* Al$_2$CuAg$_2$ [R3m], neutral Ag antisite on the Cu site (Ag$_\text{Cu}$), 35-atom simulation cell: r2SCAN+SOC electronic density of states near the Fermi level (within about 0.4 eV) 0.276 states/eV per atom
* CuAl2PSe2 [F222]: optB88-vdW electron band mass 0.22 m_e